DFT results

Crystal & Symmetry & System & Theory & Remark & Result \\
\hline
Zr$_{3}$GeO$_{8}$ & I-42m & Mo$_\text{Ge}$ defect, 1 in 4 & r2SCAN+D3(BJ) & doubtful: differences from other cells or methods may come from unequal k-meshes, smearings or other settings & largest atomic spin magnetic moment 1.155 μB \\
ordered Hf$_{0.5}$Ti$_{0.5}$Si$_{2}$ & Pmma & Vac$_\text{Si}^{0}$ defect (site 1 of 4), 48-atom cell & HSE06 & - & electronic density of states near the Fermi level (within about 0.4 eV) 0.199 states/eV per atom \\
TaNb$_{2}$Al$_{9}$ & C2/m & - & LDA & doubtful: it includes the strain energy of another functional's geometry & enthalpy of formation -0.39 eV atom⁻¹ \\
ytterbium nickel borocarbide(100) surface & I4/mmm & 6.9 Å film & MS0 & doubtful: it includes the strain energy of another functional's geometry & γ$_{surf}$ 2.03 J/m² \\
Ca$_{3}$InGa(001) surface & Cmcm & 10.5 Å film & HSE06 & - & electronic density of states near the Fermi level (within about 0.2 eV) 0.502 states/eV per atom \\
V8W & I4/mmm & (101) surface, 5.7 Å film & HSEsol & doubtful: it includes the strain energy of another functional's geometry & γ$_{surf}$ 3.12 J/m² \\
TiTaSn & I4/mmm & (001) surface, 14.6 Å film & PBEsol & - & electronic density of states near the Fermi level (within about 0.2 eV) 0.600 states/eV per atom \\
Fr$_{2}$Na$_{3}$Br$_{5}$ & C2/m & O$_\text{i}^{0}$ defect, 30-atom cell & PBEsol & - & total magnetization of the cell 2 μB; largest atomic spin magnetic moment 1.332 μB \\
perovskite zinc metagermanate & Pnma & Fe$_\text{Zn}$ defect, 1 in 8 & r2SCAN & - & total magnetization of the cell 4.074 μB; largest atomic spin magnetic moment 3.565 μB \\
FeSb$_{2}$F$_{8}$ & C2/m & - & PBEsol & - & atomic volume 14.8 Å^3/atom \\
calcium indate & Cmcm & - & r2SCAN & - & atomic volume 12.6 Å^3/atom \\
TiIrGe(11-20) surface & P-6m2 & 6.4 Å film & r2SCAN & - & electronic density of states near the Fermi level (within about 0.2 eV) 0.757 states/eV per atom \\